DFT results

compound	system	method	remark	solute binding energy relative to a substitutional site in bulk Mo, negative if bound [eV]
Ag at the Σ7 (321)/[1̄11] symmetric tilt GB in bcc Mo	substitutional at a Mo site 0.8 Å from the GB plane, one solute per 0.93 nm²	r2SCAN	this method missed its lab check	-0.76